Calculated properties

According to r2SCAN+rVV10, the reaction OH* + H* → O* + H2(g) (elimination from an adsorbed fragment; the group's H leaves with the other site's H) at two bonded surface atoms (In-OH and N-H) on otherwise clean InN(10-10) (1.61 nm² cell) (remark: the surface rearranged as it relaxed) has a R(H-H) in the transition-state geometry, new bond of 0.86 angstrom, a TS bond length of the O–H bond that is cleaved of 1.47 angstrom, a TS bond length of the N–H bond that is cleaved of 2.13 angstrom and a lower bound on the imaginary mode frequency at the first-order saddle point of 653 cm-1.